compound, symmetry, case, theory, remark, result
orthorhombic As3Fe5Sb, Imm2, -, HSE06 hybrid DFT, -, total magnetic moment per atom 1.5 μ_B/atom
BaMnRhP2, I-4m2, "(100) surface, 5.9 Å film", r2SCAN meta-GGA, doubtful, WF 3.4 eV